Simulation summary

tetragonal LaLu$_2$Zn [P4mm, No. 99] by GGA-PBEsol (remark: without LO-TO splitting) -> maximum zone-center phonon frequency (no LO-TO splitting) 136 cm⁻¹
tetragonal V$_4$MoAl [P4/mmm, No. 123] by r2SCAN meta-GGA -> average volume per atom 14 Å3/atom
tetragonal ordered Co$_2$Ge$_{0.5}$Si$_{0.5}$ [P4/mmm, No. 123] by GGA-PBEsol (remark: without LO-TO splitting) -> maximum zone-center phonon frequency (no LO-TO splitting) 430 cm⁻¹
cubic TaNiCu$_4$ [F$\bar{4}$3m, No. 216], constrained to the TaPtCu$_4$ lattice by SevenNet-l3i5 (machine-learned potential) -> lowest Γ-point phonon frequency excluding acoustic modes (imaginary reported as negative) 44.33 cm⁻¹
Tl4SbBi3 [P-43m], on the lattice of In4SbBi3 by TASK -> density of states N(E) averaged over approximately E$_F$ ± 0.2 eV 0.113 states/eV per atom
Cd2SeS [P-4m2], 1 + 1 superlattice by r2SCAN meta-GGA -> κ$_L$ (⊥ c, 300 K) 9.395 W/m-K, κ$_L$,c(300 K) 9.267 W/m-K
tetragonal ordered AlP$_{0.4}$As$_{0.6}$ [I$\bar{4}$m2, No. 119] by MACE-MPA-0 (machine-learned potential) -> lowest Γ-point phonon frequency excluding acoustic modes (imaginary reported as negative) 80.65 cm⁻¹
tetragonal Sr$_2$CuZnO$_4$ [P4/mmm, No. 123], (001)-plane biaxial strain: -1% by HSE06 hybrid DFT -> calculated band gap E$_g$ 0.0 eV
Ca2NbO3 [C2/m] by r2SCAN meta-GGA -> G$_H$ 79.28 GPa, VRH-averaged elastic modulus E 204.4 GPa, maximum phonon frequency at Γ (simulation cell) 523.2 cm⁻¹, ν$_{VRH}$ 0.289, longitudinal sound speed in the polycrystalline material 7.348 km s⁻¹, v$_t$ (polycrystal) 4.001 km s⁻¹
rhombohedral AlBAsSb [R3m, No. 160], P = 4 GPa by r2SCAN meta-GGA -> average volume per atom 18 Å3/atom
rhombohedral Sr$_2$Al$_3$Zn [R$\bar{3}$m, No. 166] by r2SCAN meta-GGA -> density of states N(E) averaged over approximately E$_F$ ± 0.2 eV 0.520 states/eV per atom, Drude ħω_p (rms average over x, y and z) 5.452 eV, basal-plane Drude plasma energy ħω_p 5.636 eV, Drude ħω_p (c-axis component) 5.064 eV, direction-averaged ρλ 12.51 10⁻¹⁶ Ω m², out-of-plane (c-axis) ρλ product 14.78 10⁻¹⁶ Ω m²
tetragonal V$_3$Cu$_2$ [I4/mmm, No. 139] by GGA-PBEsol -> density of states N(E) averaged over approximately E$_F$ ± 0.2 eV 0.734 states/eV per atom, G$_H$ 73.17 GPa, VRH-averaged elastic modulus E 194.6 GPa, C11 267.5 GPa, C12 169.7 GPa, C13 134.8 GPa